Simulation summary

Within PBEsol ΔSCF on r2SCAN geometries, the Ga–Ta complex ($\mathrm{Ga_{Zr}}$–$\mathrm{Ta_{Zr}}$) in monoclinic O$_2$Zr (charge 0, atom: Ga with 6 O at 1.92 to 2.22 Å, part of the defect) (remark: such values missed their lab check, which had only other elements) is found to have a Ga 2p core-level binding energy shift relative to substitutional Ga on the Zr site in charge state -1 of 0.14 eV.